Relaxed structures from a DFT study of these cases:
- a 2-atom Re cluster on bare Si(100), with buckled dimers (p(2×2))
- a single Re adatom on bare Si(100), with buckled dimers (p(2×2))
- a 3-atom Re cluster on bare Si(100), with buckled dimers (p(2×2))

They can include metastable forms and reference structures, such as a clean host or a free molecule. Learned potentials proposed many of the starting structures, and made any amorphous part.

A slab (H16Re3Si56, net moment 1 μB), relaxed in r2SCAN+rVV10 with the first 32 atoms held:
75
Lattice="10.8715 0 0 0 10.8715 0 0 0 27.7" pbc="T T F"
H 0.814 0.798 2.007
H 6.227 0.815 2
H 1.92 1.904 2.007
H 7.338 1.927 2
H 3.515 3.532 2.007
H 8.969 3.509 2
H 4.622 4.638 2.007
H 10.08 4.621 2
H 6.25 6.233 2.007
H 0.791 6.251 2
H 7.356 7.34 2.007
H 1.903 7.362 2
H 3.533 8.945 2
H 8.951 8.968 2.007
H 4.644 10.056 2
H 10.057 10.074 2.007
Si 0 0 2.928
Si 5.436 0 2.928
Si 2.718 2.718 2.928
Si 8.154 2.718 2.928
Si 0 5.436 2.928
Si 5.436 5.436 2.928
Si 2.718 8.154 2.928
Si 8.154 8.154 2.928
Si 4.077 1.359 4.287
Si 9.513 1.359 4.287
Si 1.359 4.077 4.287
Si 6.795 4.077 4.287
Si 4.077 6.795 4.287
Si 9.513 6.795 4.287
Si 1.359 9.513 4.287
Si 6.795 9.513 4.287
Si 8.109 0.033 5.624
Si 5.466 2.67 5.638
Si 10.831 2.771 5.624
Si 8.194 5.413 5.639
Si 2.711 5.449 5.679
Si 0.033 8.113 5.654
Si 5.417 8.167 5.678
Si 2.753 10.845 5.654
Si 1.349 1.385 6.871
Si 4.099 4.023 6.935
Si 6.849 6.788 6.936
Si 9.496 9.52 6.872
Si 6.802 1.344 7.119
Si 9.521 4.078 7.122
Si 1.355 6.803 7.134
Si 4.065 9.523 7.134
Re 6.481 4.4 7.715
Si 4.779 6.098 7.962
Si 10.839 0.036 8.125
Si 5.391 0.056 8.548
Si 8.14 2.73 8.472
Si 10.817 5.484 8.55
Si 2.772 8.101 8.55
Si 2.35 2.418 8.689
Si 8.461 8.527 8.692
Re 3.959 4.098 9.351
Re 6.778 6.919 9.352
Si 1.263 9.611 9.615
Si 9.564 1.311 9.675
Si 4.327 1.685 9.932
Si 1.543 4.383 9.92
Si 9.191 6.55 9.935
Si 6.492 9.333 9.922
Si 6.402 4.475 10.048
Si 4.137 6.74 10.096
Si 2.269 0.696 10.545
Si 0.64 2.32 10.587
Si 10.18 8.607 10.552
Si 8.555 10.236 10.587
Si 4.943 3.325 11.645
Si 3.158 5.047 11.6
Si 7.549 5.932 11.647
Si 5.828 7.718 11.6

A slab (H16Re3Si56), relaxed in PBEsol with the first 32 atoms held:
75
Lattice="10.8715 0 0 0 10.8715 0 0 0 27.7" pbc="T T F"
H 0.814 0.798 2.007
H 6.227 0.815 2
H 1.92 1.904 2.007
H 7.338 1.927 2
H 3.515 3.532 2.007
H 8.969 3.509 2
H 4.622 4.638 2.007
H 10.08 4.621 2
H 6.25 6.233 2.007
H 0.791 6.251 2
H 7.356 7.34 2.007
H 1.903 7.362 2
H 3.533 8.945 2
H 8.951 8.968 2.007
H 4.644 10.056 2
H 10.057 10.074 2.007
Si 0 0 2.928
Si 5.436 0 2.928
Si 2.718 2.718 2.928
Si 8.154 2.718 2.928
Si 0 5.436 2.928
Si 5.436 5.436 2.928
Si 2.718 8.154 2.928
Si 8.154 8.154 2.928
Si 4.077 1.359 4.287
Si 9.513 1.359 4.287
Si 1.359 4.077 4.287
Si 6.795 4.077 4.287
Si 4.077 6.795 4.287
Si 9.513 6.795 4.287
Si 1.359 9.513 4.287
Si 6.795 9.513 4.287
Si 8.138 0.009 5.625
Si 5.51 2.543 5.643
Si 10.857 2.74 5.625
Si 8.322 5.37 5.644
Si 0.06 8.088 5.64
Si 2.778 10.818 5.641
Si 2.693 5.46 5.654
Si 5.406 8.184 5.652
Si 1.372 1.334 6.846
Si 4.004 3.903 6.789
Si 6.959 6.87 6.789
Si 9.542 9.493 6.845
Si 6.846 1.274 7.15
Si 9.59 4.03 7.149
Si 1.372 6.789 7.126
Si 4.077 9.502 7.125
Re 6.364 4.506 7.178
Si 4.715 6.15 7.645
Si 0.032 10.838 8.139
Si 8.133 2.737 8.507
Si 2.854 8.017 8.521
Si 2.458 2.346 8.62
Si 0.042 5.422 8.553
Si 8.525 8.406 8.616
Si 5.448 10.827 8.552
Re 4.108 4.016 9.182
Re 6.854 6.761 9.182
Si 9.615 1.256 9.646
Si 6.598 4.274 9.587
Si 1.347 9.523 9.617
Si 4.449 1.644 9.898
Si 1.7 4.33 9.865
Si 9.224 6.419 9.901
Si 4.28 6.59 9.931
Si 6.543 9.172 9.862
Si 2.358 0.643 10.507
Si 0.73 2.269 10.526
Si 10.227 8.51 10.506
Si 8.604 10.14 10.522
Si 5.203 3.363 11.473
Si 3.372 4.975 11.498
Si 7.505 5.666 11.477
Si 5.897 7.5 11.495

A slab (H16Re3Si56, net moment 1 μB), relaxed in rev-vdW-DF2 with the first 32 atoms held:
75
Lattice="10.8715 0 0 0 10.8715 0 0 0 27.7" pbc="T T F"
H 0.814 0.798 2.007
H 6.227 0.815 2
H 1.92 1.904 2.007
H 7.338 1.927 2
H 3.515 3.532 2.007
H 8.969 3.509 2
H 4.622 4.638 2.007
H 10.08 4.621 2
H 6.25 6.233 2.007
H 0.791 6.251 2
H 7.356 7.34 2.007
H 1.903 7.362 2
H 3.533 8.945 2
H 8.951 8.968 2.007
H 4.644 10.056 2
H 10.057 10.074 2.007
Si 0 0 2.928
Si 5.436 0 2.928
Si 2.718 2.718 2.928
Si 8.154 2.718 2.928
Si 0 5.436 2.928
Si 5.436 5.436 2.928
Si 2.718 8.154 2.928
Si 8.154 8.154 2.928
Si 4.077 1.359 4.287
Si 9.513 1.359 4.287
Si 1.359 4.077 4.287
Si 6.795 4.077 4.287
Si 4.077 6.795 4.287
Si 9.513 6.795 4.287
Si 1.359 9.513 4.287
Si 6.795 9.513 4.287
Si 8.112 0.03 5.634
Si 5.473 2.663 5.65
Si 10.834 2.767 5.635
Si 2.716 5.442 5.69
Si 8.201 5.406 5.651
Si 0.036 8.111 5.664
Si 5.423 8.162 5.689
Si 2.756 10.842 5.664
Si 1.353 1.383 6.892
Si 9.497 9.515 6.893
Si 4.084 3.997 6.959
Si 6.877 6.804 6.96
Si 6.807 1.341 7.14
Si 9.523 4.072 7.144
Si 1.363 6.802 7.147
Si 4.065 9.514 7.147
Re 6.475 4.406 7.72
Si 4.755 6.123 7.964
Si 10.838 0.037 8.159
Si 8.135 2.734 8.513
Si 5.391 0.047 8.561
Si 10.826 5.483 8.564
Si 2.776 8.097 8.577
Si 2.353 2.409 8.726
Si 8.47 8.524 8.731
Re 3.973 4.094 9.388
Re 6.782 6.905 9.389
Si 9.566 1.309 9.723
Si 1.265 9.607 9.654
Si 4.354 1.678 9.965
Si 1.553 4.396 9.951
Si 9.197 6.523 9.969
Si 6.478 9.323 9.952
Si 6.423 4.454 10.08
Si 4.144 6.733 10.139
Si 2.282 0.688 10.606
Si 10.186 8.595 10.613
Si 0.643 2.328 10.653
Si 8.545 10.236 10.658
Si 4.972 3.302 11.713
Si 3.164 5.043 11.665
Si 7.57 5.905 11.714
Si 5.83 7.714 11.665
